Cr4ZnC2P in P-6m2
functional: MACE-MPA-0 (machine-learned potential)
elastic constant C44: 107.6 GPa
Poisson's ratio (Hill average): 0.264
longitudinal speed of sound in a polycrystal: 6.867 km/s
transverse speed of sound in a polycrystal: 3.887 km/s
elastic Debye temperature: 582.3 K

Sc6ZnAl5 in Cmmm, (0 1 0) surface, 21.2 Å thin film
functional: HSE06
remark: doubtful: it includes the strain energy of another functional's geometry
surface energy: 1.38 J/m2

Co4Pd3 in Immm
functional: PBEsol
density of states within about 0.2 eV of the Fermi level: 0.965 states/eV per atom
spin polarisation near the Fermi level: -64.34 %
largest spin moment on one atom: 1.879 μB

TiAgCuAl in P4mm, (1 1 0) surface, 8.0 Å thin film
functional: LDA
calculated band gap: 0.00 eV

ordered In0.5GaAl0.5S3 in C2/c, (0 0 1) surface, 6.2 Å thin film
functional: SCAN+rVV10
electron affinity: 4.20 eV

SrIn2N2 in P63/mmc
functional: BEEF-vdW
mean electron mass: 0.07 m_e

tetradymite-type Sb2SeTe2, bromine replacing tellurium (BrTe), 1/14 substitution
functional: LDA
calculated gap between filled and empty levels: 0.000 eV

V4AlS8 in F-43m, Se substituting for S (4-fold site), 1 in 16
functional: BLYP
density of states within about 0.4 eV of the Fermi level: 0.389 states/eV per atom
spin polarisation near the Fermi level: -28.38 %
net spin moment of the cell: 10 μB
largest spin moment on one atom: 1.286 μB

PtPdNi2 in P4/mmm, neutral Pd vacancy, 32-atom cell
functional: r2SCAN
density of states within about 0.4 eV of the Fermi level: 1.105 states/eV per atom
spin polarisation near the Fermi level: -64.12 %
largest spin moment on one atom: 0.924 μB

BaMg2Ge2 in I4/mmm, (1 0 0) surface, 9.2 Å thin film
functional: HSE06
work function: 3.02 eV

CrB-type nickel monoboride
functional: HSE06
density of states within about 0.4 eV of the Fermi level: 0.200 states/eV per atom

BaUSi2O8 in Cmcm, indium replacing silicon (InSi), 1/4 substitution
functional: PBEsol
substitution energy: 6.88 eV

ordered Zr0.5Ti0.5Ge0.5Si1.5 in C2, (1 0 0) surface, 8.7 Å thin film
functional: r2SCAN
density of states within about 0.2 eV of the Fermi level: 0.447 states/eV per atom

MnCuGa, (11-20) film, about 8 Å thick, with Li for the outermost Cu
functional: PBEsol+DMFT
calculated band gap: 0.00 eV

HfZrTaS6 in Cm, atomically thin sheet, layer count 1
functional: r2SCAN+D3(BJ)
cleavage energy: 0.37 J/m2

La2AgZn3Ga4 in P-4m2, neutral zinc monovacancy (VZn) (4-fold site), supercell size: 30 atoms
functional: r2SCAN
density of states within about 0.4 eV of the Fermi level: 0.431 states/eV per atom

Y3ZnGa2 in P4/mmm, (1 1 0) surface, 9.9 Å thin film
functional: PBEsol
surface energy: 1.18 J/m2

β-zinc oxalate, silver replacing zinc (AgZn), 1/4 substitution
functional: HSE06+D3(BJ)
calculated widest gap near the Fermi level: 2.442 eV
calculated gap between filled and empty levels: 1.786 eV
net spin moment of the cell: 1 μB
largest spin moment on one atom: 0.563 μB

SbSeCl in C2/m
functional: r2SCAN+D3(BJ)-ATM
mean electron mass: 0.36 m_e

LaIrAl6 in P4/mmm, neutral iridium monovacancy (VIr), 32-atom supercell, elemental reference states
functional: OFR2
remark: doubtful: it includes the strain energy of another functional's geometry
defect formation energy: 3.57 eV

YZr3Al8 in P3m1, Ti substituting for Zr (next to 12 Al, 3 Y and 1 Zr), 11.1% Ti
functional: TM
density of states within about 0.4 eV of the Fermi level: 0.433 states/eV per atom

Pb2CdSnTe4 in P4mm, bismuth replacing tellurium (BiTe) (next to 1 Cd, 1 Pb and 4 Sn), 1/16 substitution
functional: vdW-DF2
remark: doubtful: it includes the strain energy of another functional's geometry
substitution energy: 1.09 eV

CaLa2Pt2 in P4/mbm, (100) surface, 7.9 Å film
functional: r2SCAN
work function: 2.71 eV

Ti3SiO8 in Pm, neutral interstitial silicon (Si_i), 24-atom supercell, elemental reference states
functional: SCAN
remark: doubtful: it includes the strain energy of another functional's geometry
defect formation energy: 2.64 eV

K2NiF4-type Ca2SiO4 in I4/mmm, Mo substituting for Si, 1 in 5
functional: r2SCAN+rVV10
net spin moment of the cell: 2 μB
largest spin moment on one atom: 1.159 μB

Co2TiO4 in Imma, Ta substituting for Ti, 1 in 4
functional: r2SCAN+rVV10
remark: not the ground state
net spin moment of the cell: 23 μB
largest spin moment on one atom: 2.597 μB

CuSbSnS4 in Imma, neutral interstitial sulfur (S_i), 28-atom supercell, elemental reference states
functional: PBEsol
defect formation energy: 1.00 eV

La2W2O9 in P-1
functional: r2SCAN
energy of formation: -3.03 eV/atom
expt.: formation enthalpy = -3707 kJ/mol, or -2.955 eV/atom

MgMnCu2S4 in I-42m, (1 0 0) surface, 10.6 Å thin film
functional: r2SCAN
net moment: 0.50 μB/atom

V7Ge in Pm-3, indium replacing germanium (In_Ge), 1/4 substitution
functional: HSE12s
density of states within about 0.4 eV of the Fermi level: 0.764 states/eV per atom

PrBi2O4Br in P4/mmm, neutral interstitial oxygen (O_i), supercell size: 32 atoms
functional: HSEsol
largest spin moment on one atom: 1.804 μB

Nb4Sn3 in I4/mmm, (1 0 1) surface, 3.5 Å thin film
functional: HISS
remark: doubtful: it includes the strain energy of another functional's geometry
surface energy: 1.85 J/m2